crystal  space group  method  remark  E$_{form}$ [eV/atom]
RbTlRuF$_{6}$  F$\bar{4}$3m  SOGGA11  doubtful: it includes the strain energy of another functional's geometry  -1.84
ordered BaLi$_{2}$SnSe$_{0.5}$S$_{2.5}$Te  Cm  DFT (PBEsol)  -  -1.15
Be2HgZn2Se5  R3m  r2SCAN meta-GGA  -  -0.68
Cu$_{2}$ZnZrS$_{4}$  Pmn2$_{1}$  BLYP  doubtful: it includes the strain energy of another functional's geometry  -0.96